| compound | space group | system | functional | result |
|---|---|---|---|---|
| TaNbMoRh | #216 | - | PBEsol+DMFT | max. long-lived d moment (PM state) 0.140 μ_B; largest instantaneous d-shell magnetic moment 1.724 μ_B; quasiparticle mass enhancement 1.104 |
| Rh5Co | #123 | at 3 GPa | PBEsol+DMFT | max. long-lived d moment (PM state) 0.867 μ_B; largest instantaneous d-shell magnetic moment 1.711 μ_B; quasiparticle mass enhancement 1.599 |
| PtCo3Al4 | #123 | - | PBEsol+DMFT | max. long-lived d moment (PM state) 0.123 μ_B; largest instantaneous d-shell magnetic moment 1.320 μ_B; quasiparticle mass enhancement 1.301 |
| MoB3 | #166 | - | PBEsol+DMFT | max. long-lived d moment (PM state) 0.000 μ_B; largest instantaneous d-shell magnetic moment 1.714 μ_B; quasiparticle mass enhancement 1.044 |
| LuNi2Si2 | #139 | - | PBEsol+DMFT | max. long-lived d moment (PM state) 0.071 μ_B; largest instantaneous d-shell magnetic moment 0.982 μ_B; quasiparticle mass enhancement 1.164 |
| CoAuIn | #74 | - | PBEsol+DMFT | max. long-lived d moment (PM state) 0.578 μ_B; largest instantaneous d-shell magnetic moment 1.488 μ_B; quasiparticle mass enhancement 1.952 |
| TiGe2O6 | #162 | on the lattice of ZrGe2O6 | PBEsol+DMFT | max. long-lived d moment (PM state) 0.001 μ_B; largest instantaneous d-shell magnetic moment 1.117 μ_B |
| Ti3CN2 | #71 | - | PBEsol+DMFT | max. long-lived d moment (PM state) 0.087 μ_B; largest instantaneous d-shell magnetic moment 1.449 μ_B; quasiparticle mass enhancement 1.136 |
| VTe2 | #186 | - | PBEsol+DMFT | max. long-lived d moment (PM state) 1.272 μ_B; largest instantaneous d-shell magnetic moment 2.242 μ_B; quasiparticle mass enhancement 2.353 |
| Ta2VN3 | #194 | - | PBEsol+DMFT | max. long-lived d moment (PM state) 0.430 μ_B; largest instantaneous d-shell magnetic moment 1.804 μ_B; quasiparticle mass enhancement 1.480 |
| VPt2 | #139 | - | PBEsol+DMFT | max. long-lived d moment (PM state) 0.393 μ_B; largest instantaneous d-shell magnetic moment 1.849 μ_B; quasiparticle mass enhancement 1.321 |
| MnPd2In | Fm-3m | at 10 GPa | PBEsol+DMFT | max. long-lived d moment (PM state) 3.931 μ_B; largest instantaneous d-shell magnetic moment 4.018 μ_B |